Task: estimate the r2SCAN result for decohesion at a (111) layer of tin atoms substituting for iridium in iridium [#225] (Sn areal density 3.91 nm⁻², i.e. 1 per 4 in-plane primitive cells, uncharged cell, interlayer spacing 2.22 Å at the cut) (remark: this method missed its lab check).
Answer: segregation energy per Sn atom from the bulk to the relaxed fracture surface (negative for an embrittler) -1.77 eV and relative change in relaxed work of separation with respect to the pure crystal -22.0 %